DFT results

dielectric-dependent range-separated hybrid r2SCAN run on Te adatom on a freestanding 2H-MoTe₂ monolayer (remark: a charge is only barely stable) finished: favored charge state with the Fermi energy at the gap centre = 0.00 e, highest stable charge state = 0.00 e, lowest stable charge state = -1 e
r2SCAN+rVV10 run on As-for-Se substitution in a freestanding 2H-phase WSe₂ monolayer finished: favored charge state with the Fermi energy at the gap centre = -1 e
r2SCAN+rVV10 run on vanadium on Mo's site in free-standing monolayer MoS2 (2H) under 2% biaxial compression finished: favored charge state with the Fermi energy at the gap centre = -1 e
r2SCAN+rVV10 run on Mo on Pt's site in free-standing monolayer 1T-PtSe2 finished: favored charge state with the Fermi energy at the gap centre = 0.00 e